First-principles data

Formula & Symmetry & Method & r2SCAN E_g w/ SOC [eV] \\
\hline
C6H13NO3 & P-1 & r2SCAN+SOC & 5.24 \\
Rb2Hg3Cl8 & C2/m & r2SCAN+SOC & 3.28 \\